Computed values

Crystal	Case	Method	Remark	Most stable defect charge state with the Fermi energy at the amorphous InGaZnO4 valence-band edge [e]	Equilibrium defect charge in the n-type limit, E_F = E_C of amorphous InGaZnO4 [e]
O vacancy with added H near the amorphous SiO2/amorphous InGaZnO4 interface	depth in a-InGaZnO4 = 6.4 Å, relative to interface 1	TASK	one site in one model; shallow levels aren't counted; the passivant doesn't stay bonded at the defect; includes a wider rearrangement of the stack	3	1